Calculated properties

RPBE//rev-vdW-DF2 run on BF₂(a) → BF(a) + F(a) on the Pt(111) facet (remark: not checked against measurements) finished: energy of reaction with all species adsorbed separately = 1.16 eV
LAK on r2SCAN geometries run on amorphous Ga₂O₃, Ga atom (bonded to 5 O at 1.84 to 2.23 Å), melt-quench model no. 8, without defects (remark: such values missed their lab check; a learned potential made the glass) finished: C_Q(⁷¹Ga) = 16.2 MHz
transition-state theory on RPBE//r2SCAN+rVV10 run on β-Si₃N₄(0001) with NH₂ at 6.0 × 10¹⁴ cm⁻² and NH at 6.0 × 10¹⁴ cm⁻², reaction Si-N-H* + WF6 → Si-N-WF5* + HF (next cycle's ligand exchange; following N-H* + SiCl4 → N-SiCl3* + HCl and then N-SiCl3* + NH3 → N-SiCl2(NH2)* + HCl and then N-SiCl2(NH2)* + NH3 → N-SiCl(NH2)2* + HCl and then N-SiCl(NH2)2* + NH3 → N-Si(NH2)3* + HCl; the grafted Si is bonded to one NH of the surface), calculated in a cell of 1.50 square nanometers (remark: r2SCAN+rVV10 missed its lab check on barriers) finished: log10 of the reaction rate per free site (s⁻¹) from the gas phase at 1 Torr and 100 °C = -17.3, log10 of the reaction rate per free site (s⁻¹) from the gas phase at 1 Torr and 200 °C = -13.8, log10 of the reaction rate per free site (s⁻¹) from the gas phase at 1 Torr and 300 °C = -11.4, log10 of the reaction rate per free site (s⁻¹) from the gas phase at 1 Torr and 400 °C = -9.8
LAK with a full core hole on r2SCAN geometries run on non-crystalline Ga-Zn oxide of metal composition Ga:Zn = 2:1, mean spectrum of 64 random O atoms, pristine, broadened by 1 eV, energies aligned to the experimental peak of ZnO (remark: not checked against measurements; a learned potential made the glass) finished: σ_abs at the only O K-edge peak = 1.06 Mb
RPBE//r2SCAN+rVV10 run on bare In0.5Ga0.5As(110), etch step (*As)(*Cl)GaCl2 → the surface without it + GaCl3(g) (GaCl3 leaving; once the site has reacted with 3 Cl2), 1.46 nm² cell (remark: not checked against measurements; the alloy is an ordered stand-in) finished: energy of reaction with the products at infinite separation = -0.02 eV
DFT-HSE06 run on diamond (carbon), B–S defect pair (B_C–S_C), energetically preferred configuration in each charge state finished: ΔEf (q = 0) at a hydrostatic volume change ΔV/V0 = -1.5% = 416 meV, ΔEf (q = 0) at a hydrostatic volume change ΔV/V0 = +1.5% = -408 meV, change in defect formation energy at -2% biaxial strain in the (001) plane, most favorable orientation, charge state 0 = 837 meV, change in defect formation energy at +2% biaxial strain in the (001) plane, most favorable orientation, charge state 0 = -1237 meV, formation enthalpy change of the defect in charge state 0 with uniaxial loading along [110] to -1% strain, preferred orientation = 196 meV, formation enthalpy change of the defect in charge state 0 with uniaxial loading along [110] to +1% strain, preferred orientation = -418 meV
r2SCAN+rVV10 run on aminated monoclinic HfO₂(001) with 3.8 × 10¹⁴ cm⁻² bridging NH₂ and 3.8 × 10¹⁴ cm⁻² bridging OH, F atom (in C4F5; bonded to C; F-C 1.33 Å; one of 4 alike) of reacted hexafluorobutadiene (split into C4F5 (on O) and F (on Hf)), coverage = 0.95/nm2 (remark: the surface is metastable, as it has a lower form; other products may be lower) finished: vertical distance above the highest heavy atom of the adsorbate-free surface = 2.1 Å
HSE06 on r2SCAN geometries run on underdense amorphous InGaZnO₄ of density 4.75 g/cm³, Zn atom (bonded to 4 O; 3.38 Å from the defect) at two interstitial H from a split H2 (charge 0; as one H on metal and a hydroxyl; the metals nearest to either H are In at 1.7 Å, Zn at 2.4 Å, Zn at 2.4 Å, In at 2.8 Å and Zn at 3.4 Å) (remark: such values missed their lab check; a learned potential made the glass; the structure isn't a minimum in HSE06) finished: electric quadrupole interaction constant C_Q(⁶⁷Zn) = 28.3 MHz